| formula | space group | system | theory | remark | result | observed |
|---|---|---|---|---|---|---|
| ordered Hf0.5Ti0.5N | P4/mmm | - | r²SCAN | - | density of states within about 0.2 eV of the Fermi level 0.397 states/eV per atom; mean Fermi velocity 7.605 10⁵ m/s | - |
| GeSi5 | Imm2 | (010) surface, 11.6 Å film, hydrogen-capped | PET-OMat-S (machine-learned potential) | - | surface energy relative to the bulk and H2 molecules 0.090 J/m² | - |
| AlBNSb (11-20) | P3m1 | slab thickness = 5.1 Å | r²SCAN | - | ionization potential 4.62 eV | - |
| C | Fd-3m | - | GGA-PBEsol | - | lattice constant a 3.553 Å | a = 3.567 Å (diamond, 298 K, natural specimen, X-ray diffraction) |
| Nb3C2N | P6322 | - | WC | - | density of states within about 0.4 eV of the Fermi level 0.439 states/eV per atom | - |
| CuSnO2 | P4mm | sheet, 2 layers thick | DFT-LDA | doubtful | density of states within about 0.2 eV of the Fermi level 0.264 states/eV per atom | - |
| ordered Ga0.5Al0.5N | R3m | - | GGA-PBEsol | - | theoretical band gap 2.67 eV | - |
| Ta2O5 (ditantalum pentoxide) | Cmmm | substitutional Ti impurity at the Ta site, 1 out of 8 | GGA-PBEsol | doubtful | net spin moment of the cell 0.185 μB; largest spin moment on one atom 0.020 μB | - |